r²SCAN+rVV10 with HSE06 band edges run on CuGaO2(01-12) on top of RuP2(101) finished: valence band offset E_v(CuGaO2) − E_v(RuP2) = -0.77 eV, conduction band offset E_c(CuGaO2) − E_c(RuP2) = 0.62 eV